Simulation summary

Task: estimate the DFT-LDA result for cubic Al3Co (Pm-3m, #221) (remark: doubtful: it includes the strain energy of another functional's geometry).
Answer: mixing enthalpy (reference states: Al and Co, both in space group Fm-3m) -243.0 meV per atom

Task: estimate the PET-OMat-S (machine-learned potential) result for AlCo (P4/mmm) (remark: doubtful: the cell and its end members may not have kept one structure).
Answer: mixing enthalpy (reference states: Al and Co, both in space group Fm-3m) -616.2 meV per atom

Q: What does DFT (PBE) give for AlCo3 (Pm-3m) (remark: doubtful: it includes the strain energy of another functional's geometry)?
A: The mixing enthalpy (reference states: Al and Co, both in space group Fm-3m) is -156.9 meV per atom.